Simulation summary

crystal & space group & system & method & result & experimental value \\
\hline
tantalum(II) oxide & Pm-3m & no spin & DFT-r2SCAN & crystal density 13.17 g/cc; atomisation energy per atom 7.56 eV atom⁻¹; density of states at the Fermi level 0.266 per eV per atom & - \\
molybdenum digermanide & P6$_2$22 & - & DFT-r2SCAN & crystal density 8.88 g/cc; decomposition energy (negative if stable) 93 meV atom⁻¹; atomisation energy per atom 4.51 eV atom⁻¹ & MoGe2 (β, MoSi2 type, I4/mmm): density = 8.91 g/cm³ (calculated from X-ray cell) \\
orthorhombic barium dibromide & - & - & DFT-r2SCAN & crystal density 4.76 g/cc; atomisation energy per atom 4.11 eV atom⁻¹ & density = 4.781 g/cm³ (C23), cohesive energy = 4.04 eV per atom (heats of formation) \\
PbTe$_2$ (lead telluride) & I4/mcm & - & r2SCAN+rVV10 & crystal density 7.72 g/cc; decomposition energy (negative if stable) 51 meV atom⁻¹; atomisation energy per atom 2.95 eV atom⁻¹; density of states at the Fermi level 0.05 per eV per atom & - \\